DFT results

Sr3SbBr3 (#221)
functional: HSEsol
computed smallest direct gap: 2.14 eV
computed band gap with SOC: 1.96 eV
density ρ: 4.03 g/cm^3
signed distance to the hull of all other phases (positive above): 9 meV atom⁻¹

NaYCl4 (#13)
functional: PBE
G-modulus: 8 GPa
elastic modulus (E): 21 GPa